Calculated properties

r²SCAN gives Mg2Zn3 [#43] a bare Drude plasma energy of 6.26 eV, a smallest eigenvalue of the unscreened plasma frequency tensor of 5.76 eV, a lowest plasmon excitation energy of 11.75 eV, a negative of the ratio of the real to the imaginary part of the permittivity at 633 nm of 1.9, a solar energy absorption of an opaque layer of 15 % and a visible light transmission (VLT) through a 10 nm film of 18 %.

r²SCAN gives MnNi4Pt5 [Pmmm] a Ni–Pt nearest-neighbor distance of 2.61 Å and a Mn–Pt nearest-neighbor distance of 2.67 Å.